Calculated properties

rock-salt GaN co-doped with 16.7 at.% Be and 16.7 at.% Ge (cation basis), zero stress, one Ga32Be8Ge8N48 special quasirandom structure (SQS); HSE06 on r2SCAN+rVV10 geometries (remark: not checked against measurements); valence-band maximum relative to that of the wurtzite phase, aligned at the anions -0.23 eV; conduction band minimum relative to that of the wurtzite phase, anion-aligned -1.03 eV
ZnO:Li,B (4.17 and 4.17 cat%, respectively), layered hexagonal structure with the layers fixed flat, zero stress, one Zn44Li2B2O48 special quasirandom structure (SQS); HSE06 on r2SCAN+rVV10 geometries (remark: not checked against measurements); valence-band maximum relative to that of the wurtzite phase, aligned at the anions -0.12 eV; conduction band minimum relative to that of the wurtzite phase, anion-aligned 0.01 eV
sphalerite-structure AlN:(Li,Si) with 8.33 at.% Li and 16.7 at.% Si relative to all cations, zero stress, one Al36Si8Li4N48 special quasirandom structure (SQS); HSE06 on r2SCAN+rVV10 geometries (remark: not checked against measurements); valence-band maximum relative to that of the wurtzite phase, aligned at the anions 0.50 eV; conduction band minimum relative to that of the wurtzite phase, anion-aligned -1.35 eV
zinc blende polymorph of Zn0.67Mg0.33O with an anion-site S fraction of 4.17%, zero stress, one Zn32Mg16O46S2 special quasirandom structure (SQS); HSE06 on r2SCAN+rVV10 geometries (remark: not checked against measurements); valence-band maximum relative to that of the wurtzite phase, aligned at the anions 0.03 eV; conduction band minimum relative to that of the wurtzite phase, anion-aligned -0.12 eV
planar-constrained layered hexagonal phase of Al0.75Sc0.25N with 4.17% of the cations replaced by Ca and 4.17% of the anions by O, zero stress, one Al34Sc12Ca2N46O2 special quasirandom structure (SQS); HSE06 on r2SCAN+rVV10 geometries (remark: not checked against measurements); valence-band maximum relative to that of the wurtzite phase, aligned at the anions 0.93 eV; conduction band minimum relative to that of the wurtzite phase, anion-aligned -0.34 eV
zinc blende Al0.75Sc0.25N with compensating vacancies on 2.08% of the cation sites and compensating vacancies on 2.08% of the N sites, stress-free, one quasi-random Al35Sc12N47 cell; HSE06 on r2SCAN+rVV10 geometries (remark: not checked against measurements); valence-band maximum relative to that of the wurtzite phase, aligned at the anions 0.21 eV; conduction band minimum relative to that of the wurtzite phase, anion-aligned -0.47 eV
Mn-doped rocksalt ZnO with 8.33% of the cation sites substituted, zero stress, one Zn44Mn4O48 special quasirandom structure (SQS); HSE06 on r2SCAN+rVV10 geometries (remark: not checked against measurements); valence-band maximum relative to that of the wurtzite phase, aligned at the anions 0.29 eV; conduction band minimum relative to that of the wurtzite phase, anion-aligned 0.27 eV
anion-site P-doped (2.08%) layered hexagonal GaN, constrained flat, no applied stress or strain, modeled with a Ga48PN47 cell; HSE06 on r2SCAN+rVV10 geometries (remark: not checked against measurements); valence-band maximum relative to that of the wurtzite phase, aligned at the anions 0.27 eV; conduction band minimum relative to that of the wurtzite phase, anion-aligned -0.05 eV
rock salt GaN with Mg on 4.17% of the cation sites and Ge on 4.17% of the cation sites, stress-free, one quasi-random Ga44Mg2Ge2N48 cell; HSE06 on r2SCAN+rVV10 geometries (remark: not checked against measurements); valence-band maximum relative to that of the wurtzite phase, aligned at the anions 0.10 eV; conduction band minimum relative to that of the wurtzite phase, anion-aligned -1.26 eV
cation-deficient rocksalt Zn0.67Mg0.33O with 8.33% Al and 4.17% compensating vacancies on the cation sublattice, zero stress, one Zn26Mg16Al4O48 special quasirandom structure (SQS); HSE06 on r2SCAN+rVV10 geometries (remark: not checked against measurements); valence-band maximum relative to that of the wurtzite phase, aligned at the anions -0.20 eV; conduction band minimum relative to that of the wurtzite phase, anion-aligned 0.68 eV
rock-salt AlN co-doped with 8.33 at.% Ca and 8.33 at.% Sn (cation basis), zero stress, one Al40Ca4Sn4N48 special quasirandom structure (SQS); HSE06 on r2SCAN+rVV10 geometries (remark: not checked against measurements); valence-band maximum relative to that of the wurtzite phase, aligned at the anions 0.12 eV; conduction band minimum relative to that of the wurtzite phase, anion-aligned 1.34 eV